* Si-N bond-breaking reaction in wet etching of silicon nitride by aqueous HF plus H₃O⁺ (cluster model SiH(OH)₂-NHSiH₃), reactants plus 3 explicit H2O, preformed etchant complex conc. 1 M, associative mechanism: LC-ωPBE-D3(BJ)/SMD//B3LYP-D4 (remark: this method missed its lab check) ΔGRC relative to isolated reactants (T = 25 °C) 21.1 kJ/mol, ΔG at 25 °C from the separated reactants to the first transition state (Si–F bond formation with hydrogen transfer) 29.8 kJ/mol, free energy ΔG of the reaction intermediate referenced to infinitely separated reactants (adduct, 25 °C) -28.0 kJ/mol, Gibbs free energy change ΔG on going from the separated reactants to the second TS (Si–N scission) at 25 °C -13.4 kJ/mol, product-complex free energy at 25 °C, referenced to the free reactants -60.6 kJ/mol
* formation of Rh(SiH₂Cl)(PF₃)₂ from RhCl(PF₃)₂ and SiH₂ via gas-phase insertion: ωB97X-D3(BJ) internuclear separation of the reacting Rh–Cl bond in the first reactant 2.26 angstrom, Mayer bond order of the reacting Rh-Cl bond in the first reactant 0.86, q_Hirshfeld(Rh) in the first reactant 0.13 e
* amorphous form of InGaZnO₄, O atom (bonded to 1 In and 2 Ga; 2.93 Å from the defect) at an O vacancy holding two H (charge +2; as one H on metal and a hydroxyl; the missing O was bonded to 3 In and 1 Zn; nearest metals In at 2.0 Å, In at 2.3 Å, In at 2.4 Å, Zn at 2.4 Å and Zn at 3.0 Å): HSE06 on r2SCAN geometries (remark: such values missed their lab check; a learned potential made the glass) ¹⁷O QCC (C_Q) -4.59 MHz
* indium interstitial in amorphous Si₄O₅N₂, EF at midgap: HSE06 on r2SCAN geometries (remark: not checked against measurements; a learned potential made the glass) minimum-energy charge state q 1 e
* wurtzite ZnO (P63mc), Cu on Zn's site next to a vacancy of O, charge +1: r2SCAN meta-GGA Zn Bader charge (one atom, 3.7 Å from the defect center) 1.27 e, average net Bader charge of 2 zinc atoms at a distance of 3.9 Å from the defect centre 1.27 e, average net Bader charge of 2 oxygen atoms at a distance of 3.9 Å from the defect centre -1.26 e, average net Bader charge of 2 oxygen atoms at a distance of 4.3 Å from the defect centre -1.26 e
* ordered Hf₀.₅Zr₀.₅O₂ (Pc), cobalt interstitial, alloy with ordered site occupancies, in the most stable geometry found along its diffusion pathway: r2SCAN meta-GGA (remark: a rival form or path lies close; not checked against measurements) relaxation volume ΔV_rel of the +3 charge state, Fermi energy at the valence band edge 16.0 Å3, V_rel (q = +3, EF = CBM) 22.2 Å3
* sinoite (Si₂N₂O), nitrogen vacancy, net spin moment: 1 μB for charge 0, 0 μB for charge -1: DD-r2SCAN (remark: the same atoms are lower as another defect) configuration-coordinate difference ΔQ between the q = 0 and q = -1 equilibrium geometries 2.12 amu^½ Å, ΔR_max between charge states 0 and -1 0.25 angstrom
* ZrO₂ in the tetragonal P42/nmc structure with Mg replacing 3.12% of the cations, charge-balanced by vacancies on 1.56% of the O sites, Zr₃₁MgO₆₃ SQS supercell, one configuration, matched to the polar phase's (111) plane at +3% biaxial strain, own lowest-energy orientation: r2SCAN+rVV10 (remark: the tetragonal cell is distorted, and is tetragonal only on average) effective CN of Mg 4.7, mean interatomic distance from Mg to its bonded neighbors 2.035 angstrom, effective CN of Zr 6.4, mean interatomic distance from Zr to its bonded neighbors 2.145 angstrom, effective CN of O 3.3, mean interatomic distance from O to its bonded neighbors 2.143 angstrom
* Ir(cyclo[C(CH2)CHCHCHCH])(chd) adsorbed on Ir(111), chd: 1,3-cyclohexadiene: rev-vdW-DF2 nearest-neighbour distance from adsorbate Ir to surface Ir 2.55 angstrom, shortest C–Ir bond length between adsorbate and surface 2.10 angstrom, max. C-C bond length (adsorbate) 1.54 angstrom, longest Ir-C bond length in the adsorbate 2.26 angstrom
* substitutional N at the O site in a-InGaZnO with In:Ga:Zn = 2:2:1, at the oxygen site whose three bonds to indium measured 2.05, 2.07 and 2.14 Å before defect formation: DD-PBE0 (remark: a learned potential made the glass; not checked against measurements, and a related check on crystals missed; a single hole may be bound too weakly; one site in one model) effective electron–electron correlation energy U -0.26 eV
* the reaction CH2C(C)C(C)CH2O* → CH2C(C)C(C)CHO* + H* on Ru(0001): r2SCAN+rVV10//rev-vdW-DF2 (remark: the same calculation in rev-vdW-DF2 missed its lab check) activation barrier relative to the adsorbed reactant 0.90 eV
* substitutional F at the O site in a-InGaZnO with In:Ga:Zn = 1:1:2, O site originally coordinated by Ga (1.83 Å) and three Zn (1.95, 1.97 and 2.05 Å): r2SCAN meta-GGA (remark: a learned potential made the glass; not checked against measurements; one site in one model) O-vacancy filling reaction energy vs. ½F₂ (q_empty = 0, q_filled = +1, EF at CBM, favorable below zero) -4.46 eV, O-vacancy filling reaction energy vs. ½F₂ (q_empty = +2, q_filled = +1, EF at CBM, favorable below zero) -4.88 eV
* amorphous Si₃N₄ with surface densities of 4.3 NH₂ and 4.3 NH per nm², Mo(CO)6 adsorbed on a full inhibitor layer of acetic acid (bound by AcOH + NH2* → C2H3O2* + NH3; 4.3 per nm²), lateral cell area: 1.16 nm²: rev-vdW-DF2//r2SCAN+rVV10 (remark: not checked against measurements; one patch of a glass that a learned potential made; the slab has a lower form) energy change on adsorption of the intact molecule (negative if bound) -0.51 eV
* Cu(111) (clean surface), reaction HfI4 → HfI4* (between the inhibitors) at a full inhibitor layer of acetylacetone (enol) (bound by Hacac → C5H7O2* + ½ H2; 2.7 per nm²), lateral cell area: 1.48 nm²: optB88-vdW//r2SCAN+rVV10 (remark: not checked against measurements; the inhibitors move aside, over an unknown barrier) reaction energy from the separated reactants to the adsorbed products -3.15 eV
* amorphous indium gallium zinc oxide with an atomic ratio of In:Ga:Zn = 3:1:2, In atom (with a share of the trapped electrons; neighbours O at 2.08, 2.09, 2.14 and 2.14 Å; H at 1.98 Å; nearest metal Zn at 3.11 Å; 1.98 Å from the defect) at an O vacancy holding one H (charge -1; as H on metal; the missing O was bonded to 3 In and 1 Zn; nearest metals In at 1.7 Å, In at 2.1 Å, In at 2.5 Å, In at 2.7 Å and Zn at 3.7 Å): r2SCAN meta-GGA (remark: a learned potential made the glass; it may ionize in a larger cell; metals trap two of the electrons, and in HSE06 such forms are almost never as stable as charge +1) excess s-electron population in the atomic sphere over that of the same atom in the absence of the defect 0.06
* oxygen interstitial (O_i) in a-In-Ga-Zn-O with In:Ga:Zn = 5:1:3, at a site where it rests at charge 0 as a peroxide ion, with O bonded to Ga at 1.92 Å, In at 2.46 Å, In at 2.61 Å, and O bonded to Zn at 2.11 Å, In at 2.15 Å: HSE06 hybrid DFT (remark: a learned potential made the glass; not checked against measurements, and a related check on crystals missed; a single hole may be bound too weakly; one site in one model) transition level ε(0/−1) measured down from the CBM 0.60 eV, transition level ε(−1/−2) measured down from the CBM 0.92 eV, transition level ε(0/−1) measured from the VBM 1.46 eV, transition level ε(−1/−2) measured from the VBM 1.13 eV
* m-HfO₂, arsenic substituting for oxygen, on O bonded to 3 Hf at 2.08 Å on average, magnetization 1 μB per cell at charge +2 and 0 μB per cell at charge +1, not the lowest-energy form at charge +1: DD-r2SCAN (remark: it has rearranged away from the named sites; one charge is never the lowest (negative U); such values missed their lab check) luminescence band width at 0 K for capture of an electron by the defect with charge +2 0.51 eV
* α-cristobalite SiO2(101) with 4.9 single silanols per nm², surface O atom (bonded to Si, and to Sn of the adsorbate; 0.4 Å below the adsorbate-free surface's top heavy atom) beside the adsorbed product of the step O-Sn(NMe2)3* + H → O-Sn(NMe2)2(NMeCH2)* + H2 (earlier: Sn(NMe2)4 binds at O-H and loses NMe2 as HNMe2), coverage 0.61 per nm²: r2SCAN+rVV10 (remark: the product may have lower forms) bond distance R(O–Si) 1.60 angstrom, O–Sn bond length to the adsorbate 1.95 angstrom
* anion dissociation (TiFCl₃⁻ → TiCl₃ + F⁻, gas phase): ωB97M-V//ωB97X-D3(BJ) (remark: not checked against measurements) 0 K dissociation energy 4.84 eV
* ion-pair production in the gas phase (e + Rh(SiH₃)(CO)₃ → CO⁺ + Rh(SiH₃)(CO)₂⁻ + e): B2GP-PLYP-D3(BJ)//ωB97X-D3(BJ) (remark: not checked against measurements) thermodynamic threshold (T = 0 K) 13.80 eV
* aqueous cleavage of the Si-O bond of Si(OH)3-OCH3 (a cluster model of deposited SiO2) by OH⁻, extra explicit waters: 3, etchant: 1 M, mechanism: associative: ωB97M-V/C-PCM//B3LYP-D4 (remark: this method missed its lab check) ΔGRC relative to isolated reactants (T = 25 °C) -12.5 kJ/mol, Gibbs free energy change at 25 °C from the separated reactants to transition state 1 (Si-O bond-forming step) 33.7 kJ/mol, free energy ΔG of the reaction intermediate referenced to infinitely separated reactants (adduct, 25 °C) 9.4 kJ/mol, Gibbs free energy change ΔG on going from the separated reactants to the second TS (Si–O scission) at 25 °C 32.1 kJ/mol, product-complex free energy at 25 °C, referenced to the free reactants -14.7 kJ/mol
* gas-phase dissociative electron attachment e⁻ + Se(NH2)(OiPr) → Se(OiPr) + NH2⁻: r2SCAN-D4//ωB97X-D3(BJ) (remark: not checked against measurements) thermodynamic threshold (T = 0 K) 1.87 eV
* wurtzite AlN with Gd on 33.3% of the cation sites, stress-free, one quasi-random Al32Gd16N48 cell: r2SCAN meta-GGA √(C33^D/ρ) 6.92 km s⁻¹
* stack of 3 WS₂ monolayers arranged AbA, BcB, CaC from bottom to top, bottom-up stacking notation, uppercase anions, clamped-ion calculation in an external out-of-plane field D/ε0 (up is positive): HSE06 on r2SCAN+rVV10 geometries (remark: not checked against measurements) calculated band-gap energy at -2 V/nm 1.565 eV, calculated band-gap energy at 0 V/nm 1.749 eV, calculated band-gap energy at 2 V/nm 1.428 eV
* slab model of the orthorhombic Pca21 ZrO₂ (001) surface (free-standing, 6 cation layers), polar axis c, with 1 × (3 O replaced by 2 N) on each face per 27 Å² cell, faces named by its polarization as cut: r2SCAN+rVV10 (remark: not checked against measurements; the film left that phase as it relaxed, and what it became depends on the search) d_1,2 (cation layers numbered from the P+ surface) 2.531 angstrom, d_2,3 (cation layers numbered from the P+ surface) 2.316 angstrom, d_3,4 (cation layers numbered from the P+ surface) 2.853 angstrom, d_4,5 (cation layers numbered from the P+ surface) 2.229 angstrom, d_5,6 (cation layers numbered from the P+ surface) 2.613 angstrom
* diamond cubic Si (Fd3̄m), yttrium at a substitutional site, charge 0, spin 1/2, about C1 symmetry, nucleus: Si with 4 Si at 2.32 to 2.37 Å, 2.32 Å from the atom with the most spin: DD-PBE0 on HSE06 geometries (remark: sensitive to the k-mesh) local spin population from Voronoi analysis 0.022 electrons
* GaAs (P6₃mc), (0001) extrinsic stacking fault: LDA on r2SCAN geometries (remark: not checked against measurements) planar fault energy -82.7 mJ/m²
* aqueous conversion of [Al(C4H5O6)(H2O)4]²⁺ (octahedral, singlet, ligand bound by 1 alcohol OH and 1 carboxyl O, protonated at alcohol O, carboxyl O and coordinated alcohol O) to [Al(C4H5O6)(H2O)5]²⁺ (octahedral, singlet, ligand bound by 1 carboxyl O, protonated at alcohol O ×2 and carboxyl O), balanced by liquid water; ligand, in any protonation state: L-tartrate: PBE0-D3(BJ)/SMD//B3LYP-D4 with no outer waters (remark: not checked against measurements) standard Gibbs energy change (ΔG°, 25 °C) -2.4 kJ/mol
* Zn and W co-doped wurtzite AlN (25% and 8.33% of cation sites, respectively), 0 GPa, Al₃₂Zn₁₂W₄N₄₈ quasirandom supercell, single configuration, one polar domain: HSE06 hybrid DFT (remark: not checked against measurements) e33 1.27 C m⁻², e31 -0.36 C m⁻², e15 -0.24 C m⁻², e31,f -0.79 C m⁻²
* gas-phase dissociative electron attachment e⁻ + SiI(NMe2) → SiI + NMe2⁻: r2SCAN-D4//ωB97X-D3(BJ) (remark: not checked against measurements) thermodynamic threshold (T = 0 K) 3.26 eV
* gas-phase transition state leading from HfI₄ + HOSiH₂OSiH₂OH to Hf(OSiH₂OSiH₂OH)I₃ + HI, singlet path, step 2 of 2; path: proton relay through the neighboring OH; second reactant: a molecular model of a pair of neighbouring silanols; surface modeled: silica: ωB97X-D3(BJ) hafnium–oxygen distance for the bond that the reaction forms 1.91 angstrom, MBO(Hf–O) for the bond formed during the reaction 1.07, hydrogen–iodine distance for the bond that the reaction forms 1.77 angstrom, MBO(H–I) for the bond formed during the reaction 0.71, hydrogen–oxygen distance for the bond that the reaction forms 0.98 angstrom, MBO(H–O) for the bond formed during the reaction 0.88
* one W atom on unsupported 1H-MoS₂ monolayer at 4% biaxial tensile strain with a closest pair of S vacancies split between the two faces, adsorption configuration, supercell of 79 atoms excluding the adatom: r2SCAN+rVV10 highest occupied level relative to vacuum on the atom side -5.62 eV, LUMO energy referenced to vacuum at the atom-bearing face -5.05 eV